According to PBEsol, the (010) surface of Ti3V2C5 in C2/m (6.3 Å film) has a D(E) averaged from about 0.2 eV below to about 0.2 eV above EF of 0.307 states/eV per atom.
According to LDA, a (1 1 0) slab of Pd5Ni in P4/mmm (3.8-Å-thick slab) (remark: doubtful) has a D(E) averaged from about 0.2 eV below to about 0.2 eV above EF of 2.120 states/eV per atom and a spin polarization ratio near the Fermi energy of -30.38 %.